DFT results

SevenNet-l3i5 (machine-learned potential) gives CuZnSn₂O₆ (space group R3, #146) a volume of 11.8 Å³ per atom.

LAK predicts that CdSbP (space group C2, #5) (uniaxial [100] strain of +1.5%) has a computed band gap of 0.61 eV.

PBEsol gives Au₃Si (space group Pmmm, #47) a density of 15.42 g/cm³, a mean distance to the nearest neighbour of 2.732 Å, a lattice constant a of 3.457 Å, a lattice constant b of 3.481 Å and a mean distance from the Au site to its 12 nearest neighbours of 2.920 Å.

SCAN gives SnHfSSe₃ (space group P3m1, #156) a hole mass (harmonic mean over directions) of 0.292 m_e.